DFT results

Compound & Symmetry & Case & Method & Remark & Result \\
\hline
In3PO4 & P63 & interstitial Cu & r²SCAN with HSE06 band edges & - & unpaired electrons (charge +1) 0.00; unpaired electrons (charge 0) 1 \\
Ba12RhPd5 & #12 & - & r²SCAN+rVV10 & - & nearest neighbours (Ba–Rh) 3.04 Å; nearest neighbours (Ba–Pd) 3.13 Å \\
SrRuO4 & #88 & (101) surface plane, top layer Sr, then O, from the bulk band edges & r2SCAN meta-GGA & - & electron affinity 3.37 eV \\
CaIr0.5Pt0.5O3 & Cmcm & random alloy & r2SCAN meta-GGA & - & mean sizes of spin moments in atomic spheres (Ir) 0.42 μB \\
MgZnSe2 & #26 & Mg_{i} & r²SCAN+rVV10 with HSE06 band edges & further charges may be stable & unpaired electrons (charge +2) 0.00; unpaired electrons (charge +1) 1 \\
Sr2TbAlSe5 & #36 & V_{Tb} & r²SCAN+rVV10 with HSE06 band edges & further charges may be stable & zero phonon line (electron capture at charge -2) 0.99 eV; relaxation energy (electron capture at charge -2) 0.63 eV; mean phonon energy (electron capture at charge -2) 18 meV; lower bound on the Huang Rhys factor (electron capture at charge -2) 35.5; classical barrier to nonradiative capture (electron capture at charge -2) 0.05 eV \\
In6TeO12 & #148 & F_{O}, 18f site at (0.02, 0.22, 0.4), most favorable growth conditions for the defect & r²SCAN with HSE06 band edges & further charges may be stable & formation energy with Fermi level at valence band top (charge +1) -2.36 eV; formation energy with Fermi level at valence band top (charge 0) 0.50 eV \\
monoclinic double perovskite Sr2NiTeO6 & - & (20-1) surface plane, top layer half a plane of Ni, then SrO2, from the bulk band edges & r²SCAN+U & - & electron affinity 2.37 eV \\